Crystal & Space group & System & Method & Remark & Electron affinity χ [eV] \\
\hline
rhombohedral ordered Sc$_{0.5}$Ga$_{0.5}$N(10$\bar{1}$0) surface & R$\bar{3}$m, No. 166 & 4.5 Å thick & GGA-PBEsol & - & 3.03 \\
BSe & R3m & sheet, 4 layers & HSE06+D3 & - & 2.80 \\
tetragonal Hg$_2$SnSiAs$_4$(100) surface & I$\bar{4}$, No. 82 & 9.0 Å thick & GGA-PBEsol & - & 4.37 \\
cubic SrPo (strontium polonide) & Fm$\bar{3}$m, No. 225 & (110)-oriented surface, 11.9 Å thick & GGA-PBEsol & - & 2.93 \\
trigonal Ca$_2$SnTe$_3$(11$\bar{2}$0) surface & P$\bar{3}$m1, No. 164 & 11.1 Å thick & LAK & - & 3.18 \\
monoclinic CsAgS$_3$(110) surface & C2/c, No. 15 & 10.3 Å thick & HSE & doubtful: a label or description may not fit the structure that was computed & 2.79 \\
monoclinic SnGeSSe$_3$ & P2$_1$/m, No. 11 & two-dimensional (2D) nanosheet, 2 ML & rVV10 & - & 5.88 \\
cubic NaSrAs(110) surface & F$\bar{4}$3m, No. 216 & 15.1 Å thick & HSE & - & 2.47 \\
trigonal Eu$_2$O$_2$S(11$\bar{2}$0) surface & P$\bar{3}$m1, No. 164 & 3.8 Å thick & HSE & doubtful & 3.34 \\
rhombohedral Mg$_2$HgZn$_2$Se$_5$(11$\bar{2}$0) surface & R3m, No. 160 & 6.2 Å thick & GGA-PBEsol & - & 3.92 \\
Rb$_2$O (dirubidium oxide) & - & (10$\bar{1}$0)-oriented film, thickness ≈ 14 Å & GGA-PBEsol & - & 1.48 \\
beta-UCdO$_4$(010) surface & - & 14.1 Å thick & r²SCAN & - & 4.92 \\
orthorhombic InGaSSe(100) surface & Pmn2$_1$, No. 31 & 7.7 Å thick & SCAN & - & 4.58 \\
rhombohedral GeBi$_2$Se$_4$ & R$\bar{3}$m, No. 166 & two-dimensional (2D) nanosheet, 1L & rVV10 & - & 5.06 \\
Ra2GeO4 & I4/mmm & (001) surface, 6.7 Å film & HSE & - & 0.79 \\
monoclinic Lu$_2$Zr$_2$O$_7$(110) surface & C2/m, No. 12 & 16.3 Å thick & r²SCAN & - & 2.87 \\
rhombohedral SnHgSe$_2$ & R3m, No. 160 & two-dimensional (2D) nanosheet, 2 ML & r²SCAN+D3(BJ) & doubtful & 4.22 \\
half-Heusler lithium magnesium nitride(110) surface & - & 5.3 Å thick & WC & - & 2.97 \\
orthorhombic LaCuO$_3$(010) surface & Pbcm, No. 57 & 12.6 Å thick & HSE & - & 3.63 \\
monoclinic Ba$_2$GeO$_2$Te$_2$(010) surface & P2$_1$/m, No. 11 & 15.9 Å thick & GGA-PBEsol & - & 3.81 \\
ordered InP$_{0.5}$Sb$_{0.5}$ & - & (110)-oriented film, thickness ≈ 9 Å & GGA-PBEsol & - & 3.91 \\
TlTaSe3 & Pnma & (001) surface, 7.4 Å film & AM05 & - & 4.60 \\
LaH$_2$Cl & - & neutral missing hydrogen atom (6-fold site) in a sheet, calculated in a cell of 72 atoms & vdW-DF2 & - & 4.36 \\
In3P2As & Pmn21 & (100) surface, 10.5 Å film & rVV10 & - & 4.36 \\
tetragonal Na$_3$GaI$_4$(100) surface & I4/mmm, No. 139 & 16.0 Å thick & HSE & - & 2.29 \\
monoclinic ordered Sn$_{0.25}$Ge$_{0.75}$(100) surface & P2/m, No. 10 & film thickness: 6.8 Å, termination: H & GGA-PBEsol & doubtful: a label or description may not fit the structure that was computed & 4.35 \\
monoclinic ordered Si$_{0.5}$Ge$_{0.5}$(010) surface & P2$_1$/m, No. 11 & film thickness: 3.9 Å, termination: H & LDA & - & 3.05 \\
ScAsSe & Pnma & (001) surface, 18.1 Å film & r²SCAN+D3(BJ)-ATM & - & 4.61 \\
SrHN & Cmcm & (001) surface, 13.6 Å film & LDA & - & 1.79 \\
monoclinic GdO$_2$(010) surface & C2/m, No. 12 & 7.8 Å thick & HISS & - & 0.96 \\
tetragonal BaMgBiF(100) surface & P4/nmm, No. 129 & 11.6 Å thick & r²SCAN+D3(BJ)-ATM & - & 2.35 \\
monoclinic RbNaZnS$_2$(100) surface & C2/c, No. 15 & 10.1 Å thick & r²SCAN & - & 2.92 \\